DFT results

We ran r²SCAN+rVV10 on RuO4 adsorbed on a full inhibitor layer of hexafluoroacetylacetone (enol) (bound by Hhfac → C5HO2F6* + ½ H2; 2.7 per nm²), less one molecule per cell, on bare Cu(111) (1.48 nm² cell) and found that its shortest distance from the molecule's O to the surface's Cu is 1.96 Å, its height of the precursor's Ru above the undisturbed layer's top heavy atom is -2.5 Å and its net Bader charge of the adsorbed molecule is -1.93 e.